First-principles data

Ga₃Li₂NaS₃Se₃ (No. 157) was studied in RPBE (remark: doubtful: it includes the strain energy of another functional's geometry), where its formation enthalpy equals -0.76 eV atom⁻¹.